First-principles data

Ga1 N5 Sc2 Y2 [R3m, no. 160], neutral N self-interstitial, 30-atom cell
functional: PBEsol
theoretical HOMO-LUMO gap: 0.000 eV

Te3 Zr1, neutral Te vacancy (next to 4 Zr) in a sheet, 32-atom cell
functional: PBEsol
theoretical HOMO-LUMO gap: 0.000 eV

Cs1 Gd1 S2 [P63/mmc, no. 194], neutral Cs vacancy, 32-atom cell
functional: HSE06
theoretical HOMO-LUMO gap: 0.000 eV
net magnetic moment of the simulation cell (spin only): 55 μ_B
largest on-site spin moment: 6.865 μ_B

Ga4Al3N5P2 [Cm], Ge substituting for Ga (site 3 of 4), 1 in 8
functional: HSE06
theoretical HOMO-LUMO gap: 0.000 eV

ordered Sn0.125Ge0.875Se0.875Te0.125 [Pmm2, no. 25], neutral Se vacancy (site 1 of 5), 32-atom cell
functional: PBEsol
theoretical HOMO-LUMO gap: 0.000 eV

Cd2 Mg1 O4 Sn1 [Amm2, no. 38], neutral Mg self-interstitial, 32-atom cell
functional: PBEsol+D3(BJ)
theoretical HOMO-LUMO gap: 0.000 eV

ordered In0.5Al0.5As0.25Sb0.75 [P-4m2, no. 115], neutral Sb antisite on the In site, 32-atom cell
functional: LDA
theoretical HOMO-LUMO gap: 0.000 eV

ordered Si0.5Sn0.5 [Cm, no. 8], Bi at the Sn position (site 5 of 5), 1 in 15
functional: vdW-DF-C09
theoretical HOMO-LUMO gap: 0.000 eV

ordered In0.2Ga0.8As [I-4m2, no. 119], Te at the As position (site 2 of 3), 1 in 15
functional: SCAN+rVV10
theoretical HOMO-LUMO gap: 0.000 eV

In2AsBi [P-4m2], P substituting for Bi, 1 in 8
functional: r²SCAN
theoretical HOMO-LUMO gap: 0.000 eV

ordered In0.75Ga0.25P0.5As0.5 [Fmm2, no. 42], neutral Ga self-interstitial, 32-atom cell
functional: r2SCAN+D4
theoretical HOMO-LUMO gap: 0.000 eV

As3 In7 P4 [Cm, no. 8], Hg at the In position (site 3 of 7), 4.76% Hg
functional: PBEsol
theoretical HOMO-LUMO gap: 0.000 eV

ordered In0.75Ga0.25As0.5Sb0.5 [Pmm2, no. 25]
functional: HSE06
theoretical HOMO-LUMO gap: 0.060 eV

Ba1 O8 V3 [P21/m, no. 11]
functional: HSE12
theoretical HOMO-LUMO gap: 3.755 eV
largest on-site spin moment: 0.770 μ_B

As1 B6 P3 Sb2 [Cm, no. 8], neutral P antisite on the B site (next to 4 P), 36-atom cell
functional: PBEsol
theoretical HOMO-LUMO gap: 0.000 eV

Pb6 S8 Sb1 Sn1 [P1, no. 1], far pair
functional: WC
theoretical HOMO-LUMO gap: 0.000 eV

As2 Ga4 N1 P1 [P-4m2, no. 115], Ge at the As position, 1 in 8
functional: HSE06
theoretical HOMO-LUMO gap: 0.000 eV

Cd1 Pb2 S5 Sn2 [C2/m, no. 12], neutral S self-interstitial, 30-atom cell
functional: PBEsol
theoretical HOMO-LUMO gap: 0.141 eV

Na1 P1 Zn1 [P63/mmc, no. 194], Al at the Zn position, 1 in 8
functional: DD-RSH-CAM
theoretical HOMO-LUMO gap: 0.000 eV

Mg1 Mo1 N2 [P63/mmc, no. 194], Cr at the Mo position, 25% Cr
functional: HSE06
remark: doubtful: the step to a band edge, which was taken from another method's bands, may not hold here
theoretical HOMO-LUMO gap: 0.000 eV

Br5 Cs3 Fe1 [I4/mcm, no. 140], Cl at the Br position (next to 1 Fe), 1 in 20
functional: r2SCAN+rVV10
theoretical HOMO-LUMO gap: 0.683 eV

Hf1 Pt2 S3 Se3 [P3m1, no. 156], P at the S position (site 1 of 3), 1 in 12
functional: HSE06+D3(BJ)
theoretical HOMO-LUMO gap: 0.000 eV

Bi2 Ca1 In2 [P63/mmc, no. 194], Ta at the Ca position, 1 in 6
functional: HISS
remark: doubtful: the moment doesn't fit the electron count, so bands are partly filled on this k-mesh
theoretical HOMO-LUMO gap: 0.000 eV
net magnetic moment of the simulation cell (spin only): 1.5 μ_B
largest on-site spin moment: 1.244 μ_B

Al6C3N2 [R-3m], Zn substituting for Al (next to 1 C and 3 N), 1 in 24
functional: HSE06
remark: doubtful: a missing or small moment may come from starting with too little spin, or none
theoretical HOMO-LUMO gap: 0.000 eV

Hg3Se2Te [Pmm2], As substituting for Te, 1 in 4
functional: r²SCAN
theoretical HOMO-LUMO gap: 0.000 eV

thortveitite-type In2Si2O7, Ta at the In position, 1 in 6
functional: evGW@r2SCAN
theoretical HOMO-LUMO gap: 3.359 eV

As2 Nb1 [C2/m, no. 12], Zn at the As position (8-fold site), 1 in 24
functional: r²SCAN
theoretical HOMO-LUMO gap: 0.000 eV

cubic perovskite SrGeO3
functional: rev-vdW-DF2
theoretical HOMO-LUMO gap: 0.079 eV

Ca1 Pd3 S4 [Pm-3n, no. 223], neutral Ca vacancy, 32-atom cell
functional: HSE06
theoretical HOMO-LUMO gap: 0.000 eV

chalcopyrite CuInSe2 [I-42d, no. 122], Ag at the Cu position, 1 in 10
functional: r2SCAN+D3(BJ)
theoretical HOMO-LUMO gap: 0.040 eV

AuTlS2 [P4/mbm], Co substituting for Au, 1 in 8
functional: r2SCAN+rVV10
theoretical HOMO-LUMO gap: 0.000 eV

In5Ga3As3Sb5 [Cm], neutral As vacancy (site 3 of 3), 32-atom cell
functional: PBEsol
theoretical HOMO-LUMO gap: 0.000 eV